DFT results

Dy1 Na2 O8 P1 W1 (space group Ibca) was studied in r²SCAN, where its dNN(P–O) equals 1.53 Å, its dNN(W–O) equals 1.77 Å, its dNN(Dy–O) equals 2.27 Å and its dNN(Na–O) equals 2.27 Å.
Al3 Si1 Sr2 (space group Pmm2) was studied in r²SCAN, where its bulk resistivity times mean free path along the axis where the product is largest equals 35.6 ×10⁻¹⁶ Ω m².